First-principles data

Sr2Y2O5 (Cmce), (001) surface | r2SCAN | surface energy: 1.10 J/m2
Nb-W-Mo compound NbW₃Mo₂ (Imma), (110) surface plane | r2SCAN | surface energy: 3.52 J/m2
GaS₂ (gallium sulfide) (P1̄), (010) surface plane | r2SCAN+D4 | surface energy: 0.14 J/m2
BaSrPb2O6 (Pmc21), (001) surface | r2SCAN | surface energy: 0.99 J/m2